{"compound": "TaNbO5", "space_group": "Pm, #6", "system": "at 12 GPa", "method": "HSE06@PBE", "theoretical lowest direct band-gap energy E_dir [eV]": 5.165}